Calculated properties

| compound | case | functional | MoF height at 174.03 fs relative to its initial position [angstrom] | MoF height at 219.8 fs relative to its initial position [angstrom] |
|---|---|---|---|---|
| initially bare Mo(100), then modified (added F: 7.6 per nm²) | recoil ejection of MoF from the surface, kick along the outward normal to the group MoF as a whole with ligands that it shared with its neighbours, which has 8 Mo-Mo and 1 F-Mo bonds to the surface and whose Mo lies 1.60 Å below the highest atom, 0.79 nm² cell at 0 K, one trajectory after a recoil of 7.767 eV | r2SCAN molecular dynamics | 3.52 | 4.00 |